Within DFT-PBE, the (110) surface of B2 RuTi (8.6 Å film) is found to have a work function of 4.57 eV.
A sheet of HfZrSe2Te2 (space group P2/m) (1 layer) was studied in r2SCAN+D3(BJ), where its work function equals 5.00 eV.
Within PBE+D3, a neutral Se vacancy (site 1 of 3) in a sheet of Ge2SSe3 (36-atom cell) (remark: doubtful) is found to have a work function of 5.15 eV.
Within DFT (LDA), a sheet of MoPI (space group P63mc) (1 layer) (remark: doubtful) is found to have a work function of 4.96 eV.
Within WC, the (100) surface of titanium molybdenum silicide (TiMoSi2) (space group No. 31) (3.9 Å film) is found to have a work function of 4.26 eV.
The (110) surface of CoPt2Ni (space group Pmmm) (8.6 Å film) was studied in PW91, where its work function equals 5.26 eV.
Within DFT-PBE, the (110) surface of CoNiSi (space group F-43m) (5.7 Å film) is found to have a work function of 4.68 eV.
The (100) surface of PdS2 (palladium disulfide) (space group No. 61) (8.3 Å film) was studied in DFT (LDA), where its work function equals 5.60 eV.
Within DFT-r2SCAN, the P(Se) defect in a sheet of MoSe2 (molybdenum diselenide) (12.5% P) (remark: doubtful) is found to have a work function of 5.59 eV.
Within DFT-PBEsol, a sheet of GaSeTeTl (remark: doubtful) is found to have a work function of 4.76 eV.
The (11-20) surface of hafnium tungsten nitride (HfWN2) (space group No. 187) (5.8 Å film) was studied in DFT-PBEsol, where its work function equals 4.15 eV.
The (100) surface of C49 TiSi2 (space group Cmcm) (5.3 Å film) was studied in DFT-PBEsol, where its work function equals 4.43 eV. Experimentally, TiSi2 (Fddd) has a work function of 4 eV.
Within DFT-PBEsol, the (11-20) surface of TiN (titanium nitride) (space group No. 187) (10.1 Å film) is found to have a work function of 3.81 eV. In the lab, TiN (Fm-3m) shows a work function of 3.75 eV.
The (10-10) surface of TaN (tantalum nitride) (space group No. 189) (6.0 Å film) was studied in PW91, where its work function equals 3.79 eV. As measured, TaN (phase not stated) has a work function of 4.3 eV (film, approximate, gate metal).
A (0001) film of La (lanthanum) (about 9 Å thick) was studied in DFT-r2SCAN, where its work function equals 3.17 eV.
The (100) surface of TaTe4 (tantalum tetratelluride) (space group No. 124) (13.3 Å film) was studied in DFT-r2SCAN, where its work function equals 4.88 eV.
The (10-10) surface of BCFe (space group No. 186) (7.1 Å film) was studied in DFT-PBE, where its work function equals 4.17 eV.
Within DFT-PBEsol, the (110) surface of GeNiPtSi (space group No. 99) (4.7 Å film) is found to have a work function of 4.93 eV.
The V(S)[0] defect (3-fold site) in a sheet of S3Sc4Se3 (20-atom cell) was studied in DFT-r2SCAN (remark: doubtful), where its work function equals 4.78 eV.
The (010) surface of IrPdSi2 (space group Pmn21) (10.8 Å film) was studied in DFT-PBEsol, where its work function equals 4.98 eV.
The (100) surface of titanium vanadium cobalt silicide (TiVCo2Si2) (space group No. 31) (7.2 Å film) was studied in DFT-r2SCAN, where its work function equals 4.60 eV.
Within DFT-PBE, the (010) surface of Ta2Mo3 intermetallic (space group No. 69) (6.9 Å film) is found to have a work function of 4.73 eV.
The (10-10) surface of Ag2In3 intermetallic (space group No. 164) (12.4 Å film) was studied in PW91, where its work function equals 3.86 eV.
The (010) surface of PdIn2 intermetallic (space group No. 139) (3.7 Å film) was studied in DFT-r2SCAN, where its work function equals 3.80 eV.